Simulation summary

Formula & Case & Theory & Remark & Result \\
\hline
elementary step CHCHCCHC* + * → CHCCHC* + CH* on Ir(100) & - & optB88-vdW//rev-vdW-DF2 & not checked against measurements & reaction energy (each species adsorbed separately) -0.26 eV \\
silicon (100)-(2×1) with a single chlorine on each dimer atom & etch step Cl(g) → Cl (on its neighbour Si), with the surface's C-Si (the named bond) parted (the first reaction of Cl• near the C-Si dimer bond of (*Si)2(*SiCl)CCl; C in place of the reacting Si atom), surface area of 1.18 nm² per cell & r2SCAN+rVV10 & not checked against measurements; its electronic state is in doubt; without the halogen atom's spin-orbit coupling & reaction energy (from the separated reactants to the product) -2.41 eV \\
Br transfer from adsorbed MoBr$_2$ to the Mo/Si-terminated tetragonal MoSi$_2$(110) surface to give MoBr* and Br* & - & rev-vdW-DF2 & this method puts whole depositions too far uphill & reaction energy (each species adsorbed separately) 0.61 eV \\
hydroxylated bixbyite In$_2$O$_3$(111), OH_br density = 3.4 nm⁻² (br = bridging) & reaction OH* + tBuOH → OtBu* + H2O (surface group's replacement), A = 1.78 nm² per surface cell & HSE06-D3(BJ)//r2SCAN+rVV10 & not checked against measurements; the product isn't quite the equation's & reaction energy (from the separated reactants to the separated products) -0.40 eV; reaction energy (from the separated reactants to the adsorbed products, before desorption) -1.06 eV; desorption energy of the gaseous product 0.66 eV \\
fluorinated beta-Ga$_2$O$_3$(010), 11.6 F/nm² & ligand transfer F* + BCl3 → Cl* + BFCl2, which hands Cl to a top Ga atom (originally bonded to 3 F and 2 O), surface area of 1.37 nm² per cell & r2SCAN+rVV10 & not checked against measurements; the ligand ends on another atom; the surface is metastable, as it has a lower form & reaction energy (from the separated reactants to the separated products) -0.93 eV \\
amorphous La2Hf2O7 & reaction La-O + NH3 → La-NH2 + H-O of one molecule with one La-O bond, at one 2.55 Å bond picked as typical, with the attacked La bonded to 8 O, and the leaving O to 1 Hf and 3 La at angles of 90°, 102° and 103° to the bond & PBE0-D3(BJ) on r2SCAN+rVV10 geometries & the same calculation in r2SCAN+rVV10 missed its lab check on reaction energies; a learned potential made the glass; other bonds change too; the search is unsure in glasses with a metal; the energy may include a settling of the glass & reaction energy (from the free gas and the empty glass, negative if favourable) 1.30 eV \\
reaction Ru(acac)2(CO)2* → Ru(CH3C(O)CC(CH3)O)(acac)(CO)2* + H* on Al-terminated RuAl(100) & acac: acetylacetonate & rev-vdW-DF2 & this method puts whole depositions too far uphill; a bond is so stretched that an adsorbate may be little more than its pieces & reaction energy (each species adsorbed separately) -0.32 eV \\
reaction Al(EtCp)Cl* → AlCl* + (EtCp)* on Al-terminated Ni2Al3(10-11) & - & RPBE//rev-vdW-DF2 & this method puts whole depositions too far uphill & reaction energy (each species adsorbed separately) -0.89 eV \\